First-principles data

According to HSE, Mn3MoS8 [No. 166] has a density of states within about 0.4 eV of the Fermi energy of 0.210 states/eV per atom, a spin polarization around the Fermi energy of 99.08 % and a maximum site-projected spin moment of 3.534 μB.
According to vdW-DF-cx, CMo2N3Nb2 [No. 25] has a formation energy from the elements of -1.10 eV atom⁻¹.
According to GGA-PBEsol, Al7P3As2Sb2 [R3m] has a volume of 23.4 Å³ per atom.
At the HSE level, SrMg2Se3 [Immm] (on the lattice of CaMg2Se3) shows a theoretical electronic band gap of 2.99 eV.
At the MACE-MPA-0 (machine-learned potential) level, K2SeO4 (potassium selenate) [No. 139] (remark: without LO-TO splitting) shows a highest optical phonon frequency at Γ of 621 cm⁻¹.
At the GGA-PBEsol level, In2CF2 [P-3m1] shows a Voigt–Reuss–Hill shear modulus of 46.11 GPa, a Young's modulus (Voigt–Reuss–Hill average) of 121.9 GPa, an elastic constant C11 of 207.2 GPa, an elastic constant C12 of 74.34 GPa, an elastic constant C13 of 99.49 GPa and an elastic constant C33 of 112.4 GPa.
According to r²SCAN, AuLaPdTi2 [No. 107] (in the unit cell of LaTi2PdRh) has a density of states within about 0.2 eV of the Fermi energy of 1.075 states/eV per atom.
At the rVV10 level, GeI4Si3Te4 [No. 1] (remark: doubtful: it relaxed to a cell whose proportions differ from the given one's by over 8%) shows a harmonic mean of the directional hole effective masses of 0.218 m_0, a Voigt–Reuss–Hill shear modulus of 10.24 GPa, a Young's modulus (Voigt–Reuss–Hill average) of 26.29 GPa, a highest Γ-point phonon frequency of the simulation cell of 449.9 cm⁻¹, a mixing enthalpy with respect to C2/m SiTeI and C2/m GeTeI of 2.884 meV atom⁻¹ and a VRH Poisson's ratio of 0.284.
According to GGA-PBEsol, MgCd2HgTe4 [Pm] has a wavenumber of the lowest-lying optical phonon at the Brillouin zone centre (negative if imaginary) of 21.47 cm⁻¹.
At the MACE-MPA-0 (machine-learned potential) level, MnRhZr2 [No. 123] shows a volume of 16.9 Å³ per atom.
At the HSE level, K2ZnPbO4 [P2/m] shows a formation energy from the elements of -1.22 eV atom⁻¹.
At the evGW0@r2SCAN level, Cd5ZnS5Se [P3m1] shows a theoretical min. direct gap of 2.345 eV.